First-principles data

We ran GGA-PBEsol on Sc3S4 in Cmmm and found that its formation energy is -2.02 eV atom⁻¹.
We ran GGA-PBEsol on AuFe in R$\bar{3}$m (remark: doubtful) and found that its average Fermi velocity is 3.764 10⁵ m/s.
We ran HSE06@PBE on NbLi$_{7}$O$_{6}$ in R3 (+2% biaxial strain in the (11-20) plane, other dimensions held) and found that its calculated band gap is 5.74 eV.
We ran HSE on AlCo$_{2}$Si$_{2}$ in P$\bar{3}$m1 and found that its calculated band gap is 0.00 eV.
We ran GGA-PBEsol on Ni$_{2}$TaZn in P4/mmm (on the lattice of MgTaNi2) and found that its density of states within about 0.2 eV of the Fermi energy is 0.930 states/eV per atom and its average Fermi velocity is 3.058 10⁵ m/s.
We ran r²SCAN on Y4In2O in P21/m and found that its mean atomic volume is 26.4 Å³/atom.
When GeHf$_{4}$S$_{7}$Se$_{3}$ in P3m1 is calculated with SOGGA (remark: doubtful: it includes the strain energy of another functional's geometry), the formation energy is -1.24 eV atom⁻¹.
We ran B3LYP on AlGa$_{4}$CuTe$_{8}$ in P$\bar{4}$2m and found that its calculated E$_{g}$ (direct) is 1.209 eV.
When WTl$_{6}$O$_{12}$ in R$\bar{3}$ (+6.75% shear strain between [11-20] and [0001]) is calculated with GGA-PBEsol, the strong optical absorption onset E$_{onset}$ at 10 μm⁻¹ is 2.007 eV, the optical reflectance for 589 nm light is 29.41 %, the refractive index at 589 nm is 3.252, the extinction coefficient k at 589 nm is 0.591, the refractive index at 193 nm is 1.792 and the extinction coefficient k at 193 nm is 0.833.
When MnS (α, Fm-3m) is measured, the ordered moment is 5 μB (for Mn, low temperature, neutron diffraction). We ran LAK on MnS in Cmc2$_{1}$ and found that its max. atomic spin moment m$_{s}$ is 4.217 Bohr magnetons.
When NbKO$_{3}$ in P4mm (+2% biaxial strain in the (110) plane, other dimensions held) is calculated with r²SCAN (remark: doubtful), the electron effective mass is 0.45 mₑ.
We ran HSE on Li$_{4}$BaP$_{2}$ in R$\bar{3}$m and found that its D$_{calc}$ is 2.845 g/cm³, its average nearest-neighbor distance is 2.639 Å, its lattice parameter a is 4.335 Å, its unit cell dimension c is 24.43 Å and its average P-site bond length (7 nearest neighbors) is 2.620 Å.
We ran r²SCAN on La3Ag3Si2Ge in P-62m (on the lattice of Gd3Ag3Si2Ge) and found that its density of states within about 0.2 eV of the Fermi energy is 0.176 states/eV per atom, its Hill shear modulus is 46.72 GPa, its modulus of elasticity (Hill average) is 123.8 GPa, its C$_{11}$ is 151.9 GPa, its C$_{12}$ is 79.06 GPa and its C$_{13}$ is 108.2 GPa.
We ran HSE on Pd$_{4}$TiGe$_{3}$ in I4/mmm (remark: without LO-TO splitting) and found that its maximum zone-center phonon frequency (no LO-TO splitting) is 233 cm⁻¹.
When Ga$_{2}$BPAs$_{2}$ in Imm2 is calculated with r²SCAN, the electron effective mass is 0.30 mₑ.
We ran vdW-DF2 on Al$_{4}$AgCuNi$_{6}$ in I4/mmm and found that its mean atomic volume is 13.4 Å³/atom.